Computed values

When Mg at an interstitial site in α-As₂Te₃ is calculated with r2SCAN+rVV10 with HSE06 band edges (remark: a further charge may be stable; a lower state may be missing; the guest may have taken a host atom's site; this method missed its lab check), the lowest value of q among the stable charge states is 0.00 e.
When vacancy-mediated Bi diffusion on the Si sublattice in Si (path: the lowest for long-range travel, charge -1) is calculated with r2SCAN meta-GGA (remark: a change of spin could lower the barrier; this method missed its lab check), the activation energy for migration under hydrostatic strain, volume change -1.5% is 1.880 eV, the activation energy for migration under hydrostatic strain, volume change +1.5% is 2.062 eV, the migration energy at -2% biaxial strain in the (001) plane for the most favorable orientation is 1.737 eV, the migration energy at +2% biaxial strain in the (001) plane for the most favorable orientation is 2.079 eV, the minimum hopping barrier among orientations at ε = -1% under uniaxial stress σ ∥ [110] is 1.901 eV and the minimum hopping barrier among orientations at ε = +1% under uniaxial stress σ ∥ [110] is 1.936 eV.
When an isolated Pt⁰–Pb⁰ atom pair (lowest state found, referenced to the free atoms) is calculated with scalar-relativistic ωB97M-V (remark: not checked against measurements; lacks spin-orbit coupling, which matters here), the pair potential V(r) at r = 2 Å is 0.115 eV and the pair potential V(r) at r = 2.2 Å is -2.692 eV.
When nickel at the coincidence interface joining Ru(0001) to β-Si₃N₄(0001) (Γ = 1/1.58 atoms/nm², 25:3 interface supercell, twisted by 30°, Si₃N₄ lattice strained 2.6% and 2.6%) is calculated with DFT (PBEsol) (remark: not checked against measurements; an idealized interface, with no sites tried inside the Si3N4), the minimum segregation energy over all sites, relative to a substitutional site in bulk Ru (negative if bound) is -0.98 eV.
When an isolated Ni⁰–Nb⁰ atom pair (lowest state identified, atoms colliding head-on, vs. initial relative kinetic energy) is calculated with scalar-relativistic r2SCAN (remark: not checked against measurements), the r_min at 1000 eV is 0.601 angstrom and the r_min at 3000 eV is 0.4214 angstrom.
When the band of the in-plane vibration of H bonded to three Ru (2 modes per cell) at the reacting site before the step F* + H* → HF (earlier: HF dissociates at a bond to H) on pristine Ru(0001) (cell area 1.0 nm²) is calculated with r2SCAN+rVV10 (remark: not checked against measurements), the surface-normal component of the infrared intensity per cell is 0.0 km/mol.
When an In atom (bonded to 5 O and 1 H; to 6 O without the defect; 1.89 Å from the defect) at an O vacancy holding one H (charge +1; as H on metal; the missing O was bonded to 1 In, 1 Ga and 2 Zn; nearest metals Zn at 1.9 Å, In at 2.0 Å, Ga at 2.9 Å, Zn at 3.5 Å and Zn at 3.6 Å) in amorphous In-Ga-Zn-O (In:Ga:Zn = 5:1:6) is calculated with LAK on r2SCAN geometries (remark: such values missed their lab check, which had only other elements; a learned potential made the glass; includes a lasting rearrangement of the glass), the ¹¹⁵In C_Q is -99 MHz.
When Au at an interstitial site in α-quartz SiO₂ (charge +2, spin 1/2, about C2 symmetry, nucleus: Au with 2 O at 2.04 Å, part of the defect and with the most spin) is calculated with HSE06 hybrid DFT (remark: transition-metal guests' couplings missed their lab check; the orbital term is left out, and may be large), the ¹⁹⁷Au Fermi contact term a_iso is 368 MHz and the ¹⁹⁷Au anisotropic hyperfine coupling b (A∥ = a + 2b) is 24.3 MHz.
When gaseous GaMe(NH2) (name: amido(methyl)gallium) is calculated with CCSD(T)//ωB97X-D3(BJ) (remark: not checked against measurements), the vertical IE is 7.47 eV, the IP_ad is 6.31 eV, the vertical electron affinity is 0.81 eV, the electron affinity (adiabatic) is 1.21 eV and the VDE (anion) is 1.52 eV.
When gaseous SiEt2Cl2 (name: dichlorodiethylsilane) is calculated with ωB97X-D3(BJ), the Si–C distance (center to ligand) is 1.854 angstrom, the Si–Cl distance (center to ligand) is 2.058 angstrom, the angle C-Si-C is 114 °, the C-Si-Cl bond angle is 109 ° and the angle Cl-Si-Cl is 107 °.
When Ca-Zr co-doped h-BN-like AlN (12.5% Ca, 12.5% Zr of cation sites), constrained to be planar (zero stress, one Al₃₆Ca₆Zr₆N₄₈ special quasirandom structure (SQS)) is calculated with r2SCAN+rVV10, the effective coordination number around N is 4.1 and the d_mean(N), bond length is 1.994 angstrom.
When an O atom (neighbours Ga at 1.90 Å (which has 5 O), Ga at 2.01 Å (5 O), Ga at 2.07 Å (5 O), In at 2.26 Å (6 O)) in amorphous indium-gallium oxide (1:1 In:Ga) (pristine, quenched model 1, 1 eV broadening, energies calibrated against the measured ZnO peak) is calculated with r2SCAN with a full core hole (remark: not checked against measurements; a learned potential made the glass), the absolute height of the 1st of 5 peaks in the oxygen K-edge absorption spectrum is 1.16 Mb, the absolute height of the 2nd of 5 peaks in the oxygen K-edge absorption spectrum is 0.72 Mb, the absolute height of the 3rd of 5 oxygen K-edge absorption peaks is 0.83 Mb, the cross section at the 4th of 5 maxima in the O K-edge XANES is 0.82 Mb and the cross section at the 5th of 5 maxima in the O K-edge XANES is 0.40 Mb.
When the H-H pair (Hᵢ–Hᵢ) in h-BN (at the measured lattice, charge -1, spin 1/2, about C2h symmetry, nucleus: N with 3 B at 1.44 to 1.46 Å, 3.15 Å from the atom with the most spin, mean of 4 alike) is calculated with HSE06 hybrid DFT (remark: this charge is never the stable one), the ¹⁴N A-tensor eigenvalue of smallest magnitude is -0.09 MHz, the ¹⁴N principal hyperfine coupling constant (middle by magnitude) is -0.26 MHz, the A(¹⁴N) principal value (largest in magnitude) is 0.63 MHz and the core contribution to A_iso(¹⁴N) is -0.24 MHz.
We ran r2SCAN + SOC + Boltzmann transport with a constant mean free path on Hf6PtAl2 [P-62m] (r2SCAN structure) (remark: the same calculation in r2SCAN missed its lab check; so anisotropic that a polycrystal's value can lie far from the mean) and found that its apparent carrier concentration from the magnitude of the mean Hall coefficient at 295 K is 1.31 ×10²² cm⁻³ and its μH/λ at 295 K (mean free path λ in nm) is 3.28 cm² V⁻¹ s⁻¹.
When Mo_3 cluster on the clean Ta-terminated θ-TaN(0001) surface (most stable configuration found, no reaction with the surface) is calculated with r2SCAN+rVV10 (remark: this method missed its lab check; the program warned about an electronic state; the slab's magnetism may be an artefact), the −E_form per atom of the adsorbed cluster, relative to isolated adatoms (positive = stable) is 0.33 eV, the detachment energy of one atom to an isolated adatom is 0.30 eV, the per-atom energy with the bulk metal as zero is 0.67 eV and the average binding energy per atom of the supported cluster, free-atom reference (positive = bound) is 5.31 eV.
When the reaction F* + BuSH → SBu* + HF (BuSH = butanethiol) on amorphous Si₃N₄ surface with 4.3 F atoms and 4.3 NH groups per nm² (supercell area 1.16 nm², p_gas = 10 Pa) is calculated with transition-state theory on r2SCAN+rVV10 (remark: not checked against measurements; its edge-sharing tetrahedra may be unusually reactive; one patch of a glass that a learned potential made; the slab has a lower form), the Arrhenius activation energy for product desorption into the gas phase at 250 °C is 0.37 eV, the log10 of the frequency factor for desorption of the gaseous product in s⁻¹ at 250 °C is 15.0 and the log10 of the first-order rate constant for desorption of the gaseous product in s⁻¹ at 250 °C is 11.4.